Calculated properties

With r2SCAN+rVV10, we obtain for monoclinic SnC2O4 [C2/c] a mean phonon frequency (Sn) of 113 cm-1, a mean phonon frequency (C) of 965 cm-1 and a mean phonon frequency (O) of 505 cm-1.
Calculations on tetragonal Cu2MnAlTe4 [I-42m] with r2SCAN+rVV10 yield a mean phonon frequency (Cu) of 132 cm-1, a mean phonon frequency (Mn) of 166 cm-1, a mean phonon frequency (Al) of 271 cm-1 and a mean phonon frequency (Te) of 110 cm-1.
With r²SCAN, we obtain for cubic Mn2VGa [Fm-3m] a mean phonon frequency (Mn) of 186 cm-1, a mean phonon frequency (V) of 205 cm-1 and a mean phonon frequency (Ga) of 168 cm-1.
Calculations on triclinic MgAl2TeSe3 [P1] with r2SCAN+rVV10 yield a mean phonon frequency (Mg) of 238 cm-1, a mean phonon frequency (Al) of 307 cm-1, a mean phonon frequency (Te) of 106 cm-1 and a mean phonon frequency (Se) of 142 cm-1.
Calculations on tetragonal Ca2BrClF2 [P4mm] with r2SCAN+rVV10 yield a mean phonon frequency (Ca) of 198 cm-1, a mean phonon frequency (Br) of 109 cm-1, a mean phonon frequency (Cl) of 161 cm-1 and a mean phonon frequency (F) of 284 cm-1.
With r2SCAN+rVV10, we obtain for triclinic ZnC6H2O4N2·2H2O [P-1] a mean phonon frequency (Zn) of 165 cm-1, a mean phonon frequency (C) of 921 cm-1, a mean phonon frequency (O) of 470 cm-1, a mean phonon frequency (N) of 751 cm-1 and a mean phonon frequency (H) of 1678 cm-1.
With r²SCAN, we obtain for monoclinic Tl3BS3 [P21/m] a mean phonon frequency (Tl) of 42 cm-1, a mean phonon frequency (B) of 613 cm-1 and a mean phonon frequency (S) of 204 cm-1.
With r²SCAN, we obtain for tetragonal Ta2Co [I4/mcm] a mean phonon frequency (Ta) of 125 cm-1 and a mean phonon frequency (Co) of 222 cm-1.
Calculations on α-TiNBr [Pmmn] with r2SCAN+rVV10 yield a mean phonon frequency (Ti) of 277 cm-1, a mean phonon frequency (N) of 535 cm-1 and a mean phonon frequency (Br) of 121 cm-1.
With r²SCAN, we obtain for rhombohedral La3ScO6 [R-3] a mean phonon frequency (La) of 143 cm-1, a mean phonon frequency (Sc) of 264 cm-1 and a mean phonon frequency (O) of 348 cm-1.
With r2SCAN+rVV10, we obtain for Tb(OH)2Cl [P21/m] a mean phonon frequency (Tb) of 132 cm-1, a mean phonon frequency (O) of 433 cm-1, a mean phonon frequency (H) of 1640 cm-1 and a mean phonon frequency (Cl) of 168 cm-1.
Calculations on double perovskite Nd2CoMnO6 with r2SCAN+U yield a mean phonon frequency (Nd) of 136 cm-1, a mean phonon frequency (Co) of 232 cm-1, a mean phonon frequency (Mn) of 346 cm-1 and a mean phonon frequency (O) of 412 cm-1.
With r²SCAN, we obtain for monoclinic BaZrGe2O7 [C2] a mean phonon frequency (Ba) of 114 cm-1, a mean phonon frequency (Zr) of 225 cm-1, a mean phonon frequency (Ge) of 300 cm-1 and a mean phonon frequency (O) of 443 cm-1.